Computed values

Compound	Symmetry	System	Theory	Remark	Surface energy [J m⁻²]
LiYS₂(001)	I4₁/amd	11.0 Å film	HISS	doubtful: it includes the strain energy of another functional's geometry	0.52